Computed values

Calculations on a Si dangling bond (backed by three N) with added Cl near the interface of SiO2 on Si3N4 (6.8 angstroms inside the Si$_{3}$N$_{4}$ (amorphous) from interface 1) with TASK (remark: one site in one model; shallow levels aren't counted; a lower structure may be missing) yield a charge state stable throughout the band gap of amorphous Si$_{3}$N$_{4}$ of 0.00 e.